We ran dielectric-dependent range-separated hybrid r2SCAN on an adatom of Ni on free-standing monolayer MoS2 (2H) under 4% biaxial tension and found that its lowest-energy charge state for a mid-gap Fermi level is 0.00 e, its maximum stable charge state is 1 e and its most negative thermodynamically stable charge is 0.00 e.
We ran DD-r2SCAN on a pair made of substitutional Bi and substitutional C in Ge (most favourable atomic arrangement for each defect charge) and found that its V_rel (q = 0) is -6.1 Å³, its strain derivative of the formation energy in charge state 0 under tensile biaxial strain in the (001) plane is 36 meV/%, its strain derivative of the defect formation energy for uniaxial stress along [110] (tensile strain positive), charge state 0, minimum over defect orientations is -19 meV/% and its highest slope of formation energy vs. tensile strain among defect orientations, uniaxial stress along [110], charge 0 is 55 meV/%.
When the gas-phase dissociative electron attachment e⁻ + BCl2(hmds) → BCl(hmds)⁻ (rearranged) + Cl (hmds: bis(trimethylsilyl)amido) is calculated with B2GP-PLYP-D3(BJ)//ωB97X-D3(BJ) (remark: not checked against measurements), the 0 K thermochemical threshold energy is 2.73 eV.
We ran optB88-vdW//rev-vdW-DF2 on the reaction CN* → C* + N* on Pt(111) (remark: not checked against measurements) and found that its surface reaction energy ΔE, each adsorbate in its own cell is -0.03 eV.